First-principles data

Calculations on Na_W in tetragonal tungsten disilicide (I4/mmm) with RPBE on r²SCAN geometries (remark: not checked against measurements; may not be converged with the cell's size) yield a solution energy of Na relative to bulk Na and bulk W of 4.12 eV.
Calculations on Vac_Si in 4H-silicon carbide (P63mc) (4H polytype, charge -3, spin 1/2, on the quasi-cubic site of Si, about Cs symmetry, nucleus: Si with 4 C at 1.83 to 1.91 Å, 1.83 Å from the atom with the most spin, mean of 2 alike) with r²SCAN on HSE06 geometries yield a spin-up minus spin-down electron count in the atom's Voronoi cell of 0.003 electrons.
Calculations on free-standing defect-free graphene with one Cu adatom, at 4% biaxial tensile strain (at the top of the penetration barrier) with r²SCAN+rVV10 yield a distance of the atom from the monolayer mid-plane of 0.12 Å, a q_Bader(Cu) of 0.74 e, a Hirshfeld spin population of Cu, N↑ − N↓ of 0.30 Bohr magnetons, a total spin magnetic moment of 1 Bohr magnetons, a nearest-neighbor Cu–C distance of 1.81 Å and a ΔE_def(sheet) of 10.10 eV.
With r²SCAN, we obtain for Mg_Nb in ferroelectric lithium niobate a Q_Bader(Mg), q = +2 of 1.75 e, a Q_Bader(Mg), q = +1 of 1.76 e and a Q_Bader(Mg), q = -3 of 1.76 e.
With r²SCAN ΔSCF, we obtain for a Zn atom (with a share of the trapped electrons; neighbours O at 1.98, 2.04 and 2.04 Å; nearest metal Zn at 2.49 Å; 1.51 Å from the defect) at an O vacancy (charge 0; the missing O was bonded to 4 Zn; nearest metals Zn at 1.5 Å, Zn at 1.5 Å, Zn at 1.8 Å, Ga at 2.9 Å and Zn at 3.0 Å) in amorphous GaZnO_x (Ga/Zn = 1/2) (remark: not checked against measurements; a learned potential made the glass) a Zn 2p core-level binding energy shift relative to the Zn average in the defect-free film of -0.23 eV.
With LAK ΔSCF on r²SCAN geometries, we obtain for a Ga atom (neighbours O at 1.82, 1.85, 1.85 and 1.89 Å; nearest metal Zn at 2.97 Å) in amorphous In-Ga-Zn-O (In:Ga:Zn = 1:1:2) (quenched, defect-free, sample ID 2) (remark: not checked against measurements; a learned potential made the glass) a Ga 2p core-level binding energy shift relative to the Ga average in the defect-free film of -0.09 eV.
With rev-vdW-DF2//r²SCAN+rVV10, we obtain for the reaction SiH2Cl2(g) → SiH2Cl* + Cl* (dissociative adsorption) at two neighbouring top atoms (bare Si and bare Si) on hydrogen-passivated silicon (111) surface outside the reaction site (1.15 nm² slab cell) (remark: r2SCAN+rVV10 missed its lab check on barriers) an Ea (relative to the adsorbed state) of -0.10 eV, a transition-state energy relative to the separated reactants of -0.45 eV, a reverse activation barrier Ea(rev) of 2.13 eV and an effective energy barrier (largest climb from any state to any later state on the path) of 0.00 eV.
Calculations on the reaction Si-O + HBr → Si-Br + H-O of one molecule with one Si-O bond in OSG (SiCOH) with two methyl groups per three Si atoms (modeled as Si27C18O45H54) (averaged over 3 representative bonds) with rev-vdW-DF2 on r²SCAN+rVV10 geometries (remark: the same calculation in r2SCAN+rVV10 missed its lab check on reaction energies; the glass is a bond-switching model) yield an energy of reaction from the separated gas molecule and glass, negative when energetically favored of 0.58 eV.